- pyridine* on clean Ir(111), coverage 0.98 per nm², intact: r2SCAN+rVV10 shortest interfacial C-Ir bond, adsorbate C to substrate Ir 2.17 Å, shortest interfacial N-Ir bond, adsorbate N to substrate Ir 2.14 Å, largest C-C bond length change upon adsorption 0.087 Å, largest Δr(C–N) upon adsorption 0.065 Å